Simulation summary

PET-OMAD-S (machine-learned potential) predicts that ordered TlInBr$_{0.5}$Cl$_{2.5}$ (P1, #1) has a G$_{VRH}$ of 3.52 GPa, a Hill Young's modulus E$_{H}$ of 9.91 GPa, a largest normal-mode wavenumber at the simulation cell's Brillouin-zone center of 242.7 1/cm, a mixing energy relative to TlInCl$_{3}$ and TlInBr$_{3}$ in the R3 structure of -0.702 meV per atom, a Voigt-Reuss-Hill Poisson ratio ν$_{VRH}$ of 0.406 and a longitudinal wave speed c$_{L}$ in a polycrystal of 2.175 km/s.